Calculated properties

1. ZnVN2 (Pna21, #33): DFT-r2SCAN incompressibility 177 GPa
2. Be2(BO3)(NO3) (P1, #1): DFT-r2SCAN incompressibility 81 GPa
3. NiMo2Cl8 (C2/m): r2SCAN+U+rVV10 incompressibility 21 GPa
4. Mo4CP2 (Pbam, #55): DFT-r2SCAN incompressibility 247 GPa
5. KVO3 (Pbcm, #57): DFT-r2SCAN incompressibility 33 GPa [expt.: bulk modulus 84.7 GPa (single crystal, linear P-V fit, diamond-anvil single-crystal XRD)]
6. CaSn2 (R-3m): DFT-PBEsol incompressibility 40 GPa
7. CaMn3O4 (I-42m): DFT-r2SCAN incompressibility 108 GPa
8. MgThN2 (P3m1, #156): DFT-r2SCAN incompressibility 133 GPa
9. AgTlGe2As4 (I-4, #82): r2SCAN+rVV10 incompressibility 63 GPa
10. Li4Pb3Ni3Nb2O16 (P1, #1): r2SCAN+U incompressibility 95 GPa
11. Mn6Si2B (P-62m, #189): DFT-r2SCAN incompressibility 136 GPa
12. Li2CoO2 (P42/nmc): r2SCAN+U incompressibility 97 GPa
13. Cu8Cr4Ge7O24 (P2/m): r2SCAN+U incompressibility 133 GPa
14. MgVMo3N6 (P6322, #182): DFT-PBEsol incompressibility 265 GPa
15. SmFe4B (P6/mmm): DFT-r2SCAN incompressibility 145 GPa
16. AgNi4O5 (C2/m): r2SCAN+U incompressibility 193 GPa
17. LiZn2GaSe4 (I-42m, #121): r2SCAN+rVV10 incompressibility 54 GPa
18. Tc3Rh (P63/mmc, #194): DFT-r2SCAN incompressibility 303 GPa
19. YFeBC (Pmc21, #26): DFT-r2SCAN incompressibility 136 GPa
20. Co2Rh4Be3Al2 (R-3m, #166): DFT-r2SCAN incompressibility 194 GPa
21. ZrFeRu2B2 (P-6m2, #187): DFT-r2SCAN incompressibility 183 GPa
22. LiGa(CO3)2·10H2O (P-1): r2SCAN+rVV10 incompressibility 30 GPa
23. TiMnRu2 (Fm-3m, #225): DFT-r2SCAN incompressibility 213 GPa
24. FeV(BO3)2 (P21/c, #14): r2SCAN+U incompressibility 200 GPa
25. Ta2Fe3Co (P63/mmc, #194): DFT-r2SCAN incompressibility 188 GPa
26. Co2Ti3N3 (I4/mmm, #139): DFT-r2SCAN incompressibility 258 GPa
27. FeGaAl (Cm, #8): DFT-r2SCAN incompressibility 120 GPa
28. Ni2Pd5Cu4Au (P4/mmm, #123): DFT-PBEsol incompressibility 190 GPa
29. Na2WTcO6 (P21/c): r2SCAN+U incompressibility 146 GPa
30. Mg2V3S5 (C2/c, #15): DFT-r2SCAN incompressibility 90 GPa
31. Ti3SiO8 (P21/c): r2SCAN+U incompressibility 246 GPa
32. Sc2WOs4IrB2 (P4/mbm): DFT-PBEsol incompressibility 294 GPa